DFT results

With PBEsol+DMFT, we obtain for a Co3Ag(11-20) slab in P-6m2 (3.9 Å film) a largest paramagnetic-state d-shell local moment at long times of 1.500 μB, a largest equal-time local magnetic moment of any d shell of 1.833 μB and a quasiparticle mass enhancement of 4.670.
With PBEsol+DMFT, we obtain for the neutral Cl self-interstitial in haydeeite (MgH6Cu3O6Cl2) (36-atom cell) a largest paramagnetic-state d-shell local moment at long times of 0.789 μB and a largest equal-time local magnetic moment of any d shell of 0.938 μB.
With PBEsol+DMFT, we obtain for a neutral Fe vacancy in Ta4FeP in P4/mcc (24-atom cell) a largest paramagnetic-state d-shell local moment at long times of 0.217 μB and a largest equal-time local magnetic moment of any d shell of 1.750 μB.
With PBEsol+DMFT, we obtain for a substitutional Mo impurity at the In site in tetragonal AgInS2 (1 in 8) a largest paramagnetic-state d-shell local moment at long times of 0.999 μB and a largest equal-time local magnetic moment of any d shell of 1.760 μB.
Calculations on a substitutional Ge impurity at the Al site in Hf2Cr3Al in R-3m (1 in 4) with PBEsol+DMFT yield a largest paramagnetic-state d-shell local moment at long times of 0.299 μB and a largest equal-time local magnetic moment of any d shell of 2.014 μB.
With PBEsol+DMFT, we obtain for Fe4S2TeSe in P4mm a largest paramagnetic-state d-shell local moment at long times of 0.361 μB, a largest equal-time local magnetic moment of any d shell of 1.835 μB and a quasiparticle mass enhancement of 1.570.
Calculations on Co3Cu in P4/mmm with PBEsol+DMFT yield a largest paramagnetic-state d-shell local moment at long times of 0.809 μB and a largest equal-time local magnetic moment of any d shell of 1.609 μB.
With PBEsol+DMFT, we obtain for HfTiV3Mo2 in C2/m a largest paramagnetic-state d-shell local moment at long times of 0.621 μB, a largest equal-time local magnetic moment of any d shell of 2.013 μB and a quasiparticle mass enhancement of 1.345.